Simulation summary

Fe4Ni3 in No. 2 by r2SCAN meta-GGA => mass per unit volume 8.39 g cm⁻³, ΔE vs. competing phases 29 meV/atom, atomisation energy per atom 4.72 eV atom⁻¹, total density of states (TDOS) at E_F 0.69 per eV per atom
Sr3Au8 in No. 71 by MS2 => magnetic moment 0.0 μB/atom
wurtzite ZnTe (11-20) surface in No. 186 by r²SCAN+rVV10 => IP 5.4 eV [measured: ZnTe (phase not stated): ionisation energy = 5.76 eV (photothreshold)]
Fe9O10 in No. 2, double counting: fixed, kelvin: 600 by PBEsol+DMFT at 600 K with a fixed double counting, paramagnetic => maximum single-axis long-lived local moment of the paramagnetic phase from DMFT 4.10 μB, largest equal-time local moment ⟨m_z²⟩^(1/2) from dynamical mean-field theory (DMFT) 4.18 μB
KAg9Zn2 in No. 141 by r2SCAN meta-GGA => mass per unit volume 8.26 g cm⁻³, ΔE vs. competing phases 32 meV/atom, atomisation energy per atom 2.46 eV atom⁻¹, total density of states (TDOS) at E_F 0.33 per eV per atom
V8Ga (21-31) surface in No. 148 by r2SCAN meta-GGA => γ_surf 2.4 J/m²
HfZr5N4 in No. 12 by r2SCAN meta-GGA => magnetic moment 0.0 μB/atom
LiPrSb (102) surface in No. 62 by r2SCAN meta-GGA => vacuum work function 2.8 eV
LiSm2Ir2 in No. 71 by the free ion's multiplets => theoretical free-ion effective moment per f ion at 300 K 1.6 μB
V2CP MAX phase in No. 194 by r2SCAN meta-GGA => mass per unit volume 5.46 g cm⁻³, ΔE vs. competing phases -21 meV/atom, atomisation energy per atom 5.87 eV atom⁻¹, total density of states (TDOS) at E_F 0.41 per eV per atom [measured: density = 5.38 g/cm³]
CuS2 in No. 58 by r²SCAN+rVV10 => elastic shear modulus 38 GPa, Young's modulus E 99 GPa
BaCdPF in P4/nmm by r2SCAN meta-GGA => computed band gap 1.5 eV
LiSrP in P63/mmc, (10-10) surface by r2SCAN meta-GGA => IP 3.2 eV
Bi3InSe6 in No. 160 by HSE06 hybrid DFT => computed smallest valence-to-conduction band separation at the same k-point 0.97 eV
ScHfSi2 (111) surface in No. 38 by r2SCAN meta-GGA => γ_surf 1.5 J/m²
α-As2Te3 in C2/m by r²SCAN+D4 => magnetic moment 0.0 μB/atom